rev-vdW-DF2 run on dissociation of adsorbed SiCl2N(CH3)2 to adsorbed N(CH3)2 and SiCl2 on Sc/Si-terminated ScSi(010) (c < a < b setting) (remark: this method missed its lab check; further bonds break past the saddle) finished: barrier height from the adsorbed reactant to the transition state = 0.88 eV